DFT results

## InVBr2F [P4/mmm]
r²SCAN with spin–orbit coupling results
orbital magnetic moment of vanadium with spins along c: -0.015 μB
μ_orb of V (spins ∥ a): -0.023 μB

## TiTa3N4 [Pm-3m]
r2SCAN results
theoretical band-gap energy: 0.00 eV

## Th2SbN2 [I4/mmm]
r2SCAN results
free-carrier plasma energy without interband screening: 3.88 eV
minimum unscreened ħω_p over polarizations: 0.37 eV
lowest plasmon energy ħω_pl: 1.66 eV
width of the transparent region above the plasmon frequency: 0.00 eV
solar absorptance α_s (opaque): 60 %
fraction of daylight transmitted by a 10-nm-thick film: 79 %

## K4Y3US8 [R-3m]
r²SCAN+rVV10 results
Y–S nearest-neighbor distance: 2.76 Å
U–S nearest-neighbor distance: 2.82 Å
K–S nearest-neighbor distance: 3.14 Å

## Ga2Al5 [R-3m]
r2SCAN results
EFG V_zz (Ga): -1.08 ×10²¹ V/m²
EFG asymmetry parameter η at the Ga site: 0.00
modulus of the gallium nuclear quadrupole coupling e²Qq/h: 4.46 MHz
highest-frequency Ga NQR line: 2.23 MHz

## MgRhGe [I4/mmm]
r2SCAN results
CIE 1976 lightness: 74
CIELAB red-green coordinate a*: 5
CIE b*: -3
chroma C*: 6

## MnNi6Al5 [Cmmm]
r2SCAN results
logarithmic volume derivative of the magnetic moment: 0.48
bulk modulus of elasticity: 172 GPa

## Co2HfSi [Cmcm]
r2SCAN results
EFG V_zz (Co): 5.26 ×10²¹ V/m²
EFG asymmetry parameter η at the Co site: 0.29
modulus of the cobalt nuclear quadrupole coupling e²Qq/h: 53.4 MHz
highest-frequency Co NQR line: 11.4 MHz
EFG V_zz (Hf): 9.14 ×10²¹ V/m²
EFG asymmetry parameter η at the Hf site: 0.80